DFT results

compound  space group  method  remark  top zone-centre optical mode [cm-1]
HgGa7  Fm-3m  HSE06 hybrid DFT  without LO-TO splitting  142